First-principles data

At the RPBE level, the (011) twin boundary in MnP-type NiSi (remark: not checked against measurements) shows a work of separation into two free surfaces of 2.52 J m-2.
At the RPBE level, the (30-34) twin plane in WC-type WC (remark: not checked against measurements; a lower structure may exist) shows a work of separation into two free surfaces of 4.50 J m-2.
At the PBEsol level, the (111)[1-10] symmetric tilt grain boundary in β-Sn (remark: not checked against measurements) shows a work of separation into two free surfaces of 1.12 J m-2.
At the RPBE level, the bcc W(110)/H (3.5 atoms/nm²)/bcc W(110) interface (stacking from bottom to top, close-packed rows parallel) (remark: the same calculation in r2SCAN missed its lab check; an idealized interface) shows a separation energy per unit area at the weakest plane of 5.29 J m-2.
According to r2SCAN, the Σ5 (001) twist grain boundary in CsCl-type RhAl (remark: not checked against measurements) has a work of separation into two free surfaces of 3.34 J m-2.
At the PBEsol level, the Σ33(118)[1-10] symmetric tilt GB in fcc Cu (remark: not checked against measurements; a lower structure may exist; may depend on the cell's size) shows a work of separation into two free surfaces of 3.26 J m-2.
At the PBEsol level, the Σ51 (117)[1-10] symmetric tilt grain boundary in bcc Mo (remark: not checked against measurements) shows a work of separation into two free surfaces of 5.01 J m-2.
At the RPBE level, the Σ3 (111)[1-10] symmetric tilt grain boundary in fcc Rh (remark: not checked against measurements) shows a work of separation into two free surfaces of 3.56 J m-2.
According to r2SCAN, the Σ5 (430)/(100)[001] asymmetric tilt grain boundary in rock-salt MgO (remark: not checked against measurements) has a work of separation into two free surfaces of 1.13 J m-2.
At the PBEsol level, the [11-2] symmetric tilt GB Σ25(534) of body-centred cubic Fe (remark: not checked against measurements; the boundary has opposed moments; the cleaved cell has opposed moments) shows a work of separation into two free surfaces of 4.86 J m-2.
At the PBEsol level, [1-100] symmetric tilt grain boundary with (11-25) boundary plane in hcp Ru (remark: not checked against measurements) shows a work of separation into two free surfaces of 5.13 J m-2.
According to PBEsol, the (30-32) TB in WC-type MoP (remark: not checked against measurements) has a work of separation into two free surfaces of 3.07 J m-2.
According to PBEsol, the Σ5 (210)[001] symmetric tilt grain boundary in CsCl-type NiAl (remark: not checked against measurements) has a work of separation into two free surfaces of 3.47 J m-2.
According to RPBE, the bcc Ta Σ57 (558)[1-10] symmetric tilt grain boundary (remark: not checked against measurements; may depend on the cell's size) has a work of separation into two free surfaces of 4.16 J m-2.
According to r2SCAN, the (107)[010] symmetrical tilt grain boundary in C11b WSi2 (remark: not checked against measurements) has a work of separation into two free surfaces of 3.17 J m-2.
At the r2SCAN level, the Σ41 (540)[001] symmetric tilt grain boundary in fcc Ag (remark: not checked against measurements; a lower structure may exist; may depend on the cell's size) shows a work of separation into two free surfaces of 1.88 J m-2.
At the PBEsol level, the Σ3 (111)[1-10] symmetric tilt grain boundary in fluorite NiSi2 (remark: not checked against measurements) shows a work of separation into two free surfaces of 1.54 J m-2.
At the PBEsol level, the Σ31 (7-32)[11-2] symmetric tilt grain boundary in fcc Ir (remark: not checked against measurements) shows a work of separation into two free surfaces of 4.96 J m-2.
At the RPBE level, the Σ3 (11-1)/(-1-15)[1-10] ATGB in CsCl-type IrAl (remark: not checked against measurements) shows a work of separation into two free surfaces of 3.55 J m-2.
At the RPBE level, the Σ13 (510)[001] symmetric tilt grain boundary in fcc Al (remark: not checked against measurements; the work of separation may be too high) shows a work of separation into two free surfaces of 1.35 J m-2.
According to r2SCAN, the Σ9 (221)[1-10] symmetric tilt grain boundary in rock-salt ZrN (remark: not checked against measurements) has a work of separation into two free surfaces of 3.04 J m-2.